Calculated properties

crystal & space group & case & expt. & theory & remark & result \\
\hline
TiCuAl & Amm2, no. 38 & Ag dopant on a Cu site (site 2 of 3), on 1 of 12 sublattice sites & - & PBEsol & - & electronic density of states near the Fermi level (within about 0.4 eV) 0.835 states/eV per atom; spin polarization near EF -3.41 %; total magnetic moment per cell 11.18 μ_B; largest atomic spin magnetic moment 0.902 μ_B \\
TaRh & Pmma & - & - & r2SCAN & - & lattice parameter a 13.69 Å; b-axis length 2.854 Å; cell length c 4.801 Å; theoretical density 15.07 g/cc; mean nearest-neighbour distance 2.745 Å; shortest interatomic distance 2.731 Å \\
Ti2CrRh & P4/mmm & (110) surface, 10.6 Å film & - & r2SCAN & - & mean nearest-neighbour distance 2.603 Å; z_max − z_min of the slab's atomic positions 8.726 Å; shortest interatomic distance 2.557 Å \\
TiTaC₂ & I4₁/amd, no. 141 & Si dopant on a C site, on 1 of 16 sublattice sites & - & HSEsol & - & electronic density of states near the Fermi level (within about 0.4 eV) 0.233 states/eV per atom \\
Ge₅Si₂C & Cmm2, no. 35 & neutral Cu interstitial defect, 32 atoms/cell & - & HSE12s & - & electronic density of states near the Fermi level (within about 0.4 eV) 0.095 states/eV per atom \\
TiCoSi & P6̄2m, no. 189 & - & - & PBEsol+DMFT & - & maximum dynamically screened moment of a d shell in the paramagnetic state 0.163 μ_B; maximum instantaneous local moment of a d shell 1.607 μ_B; m*/m_band 1.287 \\
Pt₄Ag & I4/m, no. 87 & - & - & r2SCAN+rVV10 & - & E_f 0.0 eV per atom \\
RhNiAl₂ & P4/mmm, no. 123 & Pt dopant on a Rh site (next to 8 Al and 6 Ni), dopant: Pt, 8.33% & - & PBEsol & - & electronic density of states near the Fermi level (within about 0.4 eV) 0.494 states/eV per atom \\
antiperovskite Co₃CuN & - & B dopant on a N site, on 1 of 8 sublattice sites & - & PET-OMat-S (machine-learned potential) & - & substitutional energy 0.8 eV \\
Ti₄TaRu₃Al₂ & P4mm, no. 99 & (110) surface, 6.4 Å thick layer & - & r2SCAN & - & mean nearest-neighbour distance 2.623 Å; z_max − z_min of the slab's atomic positions 4.552 Å; shortest interatomic distance 2.516 Å \\
CaMgIn & P31m & neutral Mg-on-In antisite (next to 3 Ca and 6 Mg), 27-atom cell, from the pure elements & - & LDA & doubtful: it includes the strain energy of another functional's geometry & E_form 1.0 eV \\
Sn₂ZrTiO₆ & I4mm, no. 107 & - & - & TASK & - & harmonic mean of the directional hole effective masses 0.546 mₑ \\
Pb2Si4CGe5 & R3 & - & - & r2SCAN & - & volume per atom 21 Å3/atom \\
Pd₄Cu₃Ga & I4/mmm, no. 139 & neutral C interstitial defect, 32-atom host supercell, chemical potentials taken from the elemental phases & - & MACE-MPA-0 (machine-learned potential) & - & E_form 2.7 eV \\
Sr₂FeAs₂O₆ & C2/m, no. 12 & - & - & PBEsol & - & lattice parameter a 8.408 Å; b-axis length 5.838 Å; cell length c 6.659 Å \\
GdPt₂In & - & thin (101̄0)-oriented layer, around 8 Å in thickness & - & r2SCAN & - & vacuum work function 3.8 eV \\
V₃S₅ & P1̄, no. 2 & Hf dopant on a vanadium site (site 2 of 4), on 1 of 12 sublattice sites & - & r2SCAN & doubtful: it includes the strain energy of another functional's geometry & substitutional energy -1.7 eV \\
Ag₃Cu & P4/nmm, no. 129 & (100) surface, 4.3 Å thick layer & - & r2SCAN+D3(BJ)-ATM & doubtful & vacuum work function 4.2 eV \\
ZrCuGa & P6̄m2, no. 187 & (112̄0) surface, 8.3 Å thick layer & - & LDA & doubtful: the cells may differ in a second way, such as a distortion that only some of them made, so their differences needn't come from the stated change & vacuum work function 4.3 eV \\
NbSn₂TeS₃Se₂ & Cm, no. 8 & - & - & MACE-MPA-0 (machine-learned potential) & doubtful: it includes the strain energy of another functional's geometry & energy of mixing ΔE_mix (reference states: NbSn₂S₄Se₂ and NbSn₂Te₄Se₂, both in space group C2/m) 18.79 meV atom⁻¹ \\
Sc₃Co₈Sn & P3m1, no. 156 & Ru dopant on a Co site (site 1 of 4), on 1 of 24 sublattice sites & - & r2SCAN & - & electronic density of states near the Fermi level (within about 0.4 eV) 0.851 states/eV per atom; spin polarization near EF -55.30 %; total magnetic moment per cell 33.7 μ_B; largest atomic spin magnetic moment 1.848 μ_B \\
Ti₅Co₆Cu & Immm, no. 71 & (001) surface, 18.1 Å thick layer & - & r2SCAN & - & theoretical Eg 0.0 eV \\
Sr4CdCuP2As2 & Cm & - & - & SevenNet-0 (machine-learned potential) & - & transverse sound velocity vt of the polycrystalline aggregate 2.053 km/s; θD^el 225.4 K \\
Ga3Al4P7 & R3 & neutral P-on-Ga antisite, 28-atom cell, from the pure elements & - & MACE-MPA-0 (machine-learned potential) & - & E_form 2.4 eV \\
Pt4Ni3Pd3Cu2 & I4/mmm & - & - & PBEsol & - & energy of mixing ΔE_mix (reference states: Pt₂Pd₃Cu and Pt₂Ni₃Cu, both in space group P4/mmm) 20.60 meV atom⁻¹; ν (Hill average) 0.346; aggregate compressional wave velocity VP 4.708 km/s; transverse sound velocity vt of the polycrystalline aggregate 2.282 km/s; θD^el 322.5 K \\
FePd6Cu2 & Fmmm & - & - & PBEsol & - & volume per atom 14 Å3/atom \\
Sc₃Ir₂Co & Cmmm, no. 65 & (010) surface, 20.1 Å thick layer & - & r2SCAN+rVV10 & - & magnetic moment 0.1 Bohr magnetons per atom \\
Hg₃STe₂ & Imm2, no. 44 & (100) surface, 4.5 Å thick layer & - & r2SCAN+D4 & - & surface energy per unit area 0.2 J m-2 \\
In5AlP3As3 & P1 & N substituting for P (site 3 of 3), 1 in 6 & - & PBEsol & - & substitutional energy 0.7 eV \\
Sc₄Pd₂Al & R3̄m, no. 166 & (0001) surface, 14.7 Å thick layer & - & PBEsol & - & electronic density of states near the Fermi level (within about 0.2 eV) 0.692 states/eV per atom \\
Ga₄AlAs₄Sb & R3m, no. 160 & (112̄0) surface, 4.1 Å thick layer & - & HSE06 & - & theoretical Eg 2.2 eV \\
wurtz-stannite Cu₂ZnSiS₄ & - & Au dopant on a Cu site, dopant: Au, 12.5% & undoped Cu2ZnSiS4 (orthorhombic, wurtzite-derived, Pmn21): band gap 3.04 eV & PBEsol & - & theoretical max. energy gap near EF 1.253 eV; theoretical energy of the lowest unoccupied state relative to the highest occupied state 1.253 eV \\